Simulation summary

Ni-Al compound Ni$_{3}$Al$_{4}$ [C2/m] by PBE -> theoretical band gap 0.00 eV
ScAlO3 [C2/m] by PBEsol -> theoretical band gap 4.03 eV